Compound & Case & Functional & Remark & Result \\
\hline
adsorbed Au monomer on Cu(100) stretched biaxially by 1.5% & - & RPBE & not checked against measurements & lowest hopping diffusion barrier 0.493 eV; exchange diffusion barrier with a surface atom 0.708 eV \\
bare monoclinic HfO2(001) & F atom (bonded to B, and to Hf of the surface; F-B 1.57 Å, F-surface Hf 2.08 Å) of intact adsorbed BF3, coverage 0.95 per nm² & PBEsol ΔSCF on r²SCAN+rVV10 geometries & its lab check passed, but had no case like this; the surface is metastable, as it has a lower form; partly dissociated, with a bond stretched by over 18%; at best metastable, as a reacted form is lower; a bond of the surface opens & EB(F 1s) (adsorbate-free surface E_vac = 0, calibrated to one experimental line) 692.46 eV \\
reaction Ru(dmpd)2* → Ru(dmpd)* + dmpd* on Ru(10-15) precovered with 5.9 CO per nm² & 1.69 nm² cell, dmpd: 2,4-dimethylpentadienyl & optB88-vdW//rev-vdW-DF2 & the same calculation in rev-vdW-DF2 missed its lab check on clean surfaces' barriers; a lower path may have been missed; DFT didn't follow the whole path & energy barrier for the surface reaction from the adsorbed initial state 0.01 eV \\
reaction Ni(CH2CHCH2)(Cp)* → Ni(Cp)* + CH2CHCH2* on Ni-terminated δ-Ni2Si(100) (axes b < a < c) precovered with 2.9 N(CH3)2 per nm² & slab area 1.05 × 10⁻¹⁴ cm² per cell & RPBE//rev-vdW-DF2 & the layer rearranges into a higher form than its reference, and a lower one may exist; an adsorbate's ring lies on the surface, and has nearly left its metal; the surface itself rearranges; the reactant is unbound in this method, so this means little & energy barrier for the surface reaction from the adsorbed initial state 0.81 eV \\
aqueous Ga-N scission with the HF/H3O⁺ pair as the etchant (GaF2(H2O)-NHGa(OH)2(H2O) cluster for GaN) & route starting with metal binding of the new group, in 1 M pre-associated etchant with 3 extra explicit solvent waters & ωB97M-V/SMD//B3LYP-D4 & this method missed its lab check; the metal has fewer neighbors than in many solids, so may react far more easily than its film; the metal may hold too few waters; ωB97M-V's barriers on metals are below measured ones; forms with a further bridge, which can be much lower, were left out & ΔE‡_elec(gas) contribution to ΔG‡ (25 °C) 80.6 kJ/mol; implicit solvation term in ΔG‡ (25 °C) -10.9 kJ/mol; ΔZPE‡ at 25 °C -7.9 kJ/mol; thermal enthalpy term in the activation free energy at 25 °C 0.6 kJ/mol; entropic component of the activation free energy (−TΔS, 25 °C) -1.9 kJ/mol \\
pristine rhodium (111) substrate & surface Rh atom (bonded to 9 Rh, and to Ru of the adsorbate; level with the adsorbate-free surface's top heavy atom; one of 3 alike) beside reacted RuCp2 (split into C5H5Ru (on Rh) and C5H5 (on Rh)), θ = 1.01 nm⁻² & r²SCAN+rVV10 & other products may be lower & d_min(Rh–Rh) 2.58 angstrom; d_max(Rh–Rh) 2.91 angstrom; interatomic distance of the Rh-Ru bond (substrate to adsorbate) 2.43 angstrom \\
hydroxylated α-Al2O3(0001), with 15.3 bridging OH per nm² & reaction O-H* + Ge(OEt)4 → O-Ge(OEt)3* + EtOH (first ligand exchange), 1.37 nm² cell & rev-vdW-DF2//r²SCAN+rVV10 & r2SCAN+rVV10 missed its lab check on barriers & activation energy from the adsorbed state 0.28 eV; energy of the transition state with respect to the infinitely separated reactants -0.89 eV; reverse barrier height measured from the adsorbed product state 0.58 eV; overall Ea (max. rise from any state to a later state, incl. desorption) 0.80 eV \\
TiN(111) with NH adsorbed at 100% of the lattice positions that the next N atoms would occupy & surface N atom (bonded to 3 Ti, and to Ti of the adsorbate; 0.1 Å above the adsorbate-free surface's top heavy atom) beside the adsorbed product of the step N-H* + TiF4 → N-TiF3* + HF, θ = 1.08 nm⁻² & RPBE ΔSCF on r²SCAN+rVV10 geometries & its lab check passed, but had no case like this; an idealized termination; the product may have lower forms & N 1s core-level binding energy (CLBE, Fermi-level reference, aligned to one measured peak) 396.47 eV; XPS chemical shift of N 1s from the substrate component -0.75 eV \\